Calculated properties

HSE run on zirconia (P4_2/nmc), Cl_i (remark: this charge state isn't settled) finished: distance from the Cl atom to its nearest neighbour, O (charge +5) = 1.50 Å, distance from the Cl atom to its nearest neighbour, O (charge +3) = 1.63 Å, distance from the Cl atom to its nearest neighbour, O (charge +1) = 1.78 Å, distance from the Cl atom to its nearest neighbour, Zr (charge -1) = 2.46 Å
r²SCAN run on sapphire (alumina), Cl_i (remark: this charge state isn't settled) finished: distance from the Cl atom to its nearest neighbour, O (charge +5) = 1.51 Å
HSE run on rhombohedral barium titanate (R3m), Cl_i (remark: this charge state isn't settled) finished: distance from the Cl atom to its nearest neighbour, O (charge +5) = 1.64 Å
r²SCAN run on tungsten trioxide (P2_1/c), Cl_i finished: distance from the Cl atom to its nearest neighbour, O (charge +3) = 1.58 Å, distance from the Cl atom to its nearest neighbour, O (charge +1) = 1.66 Å, distance from the Cl atom to its nearest neighbour, W (charge -1) = 2.36 Å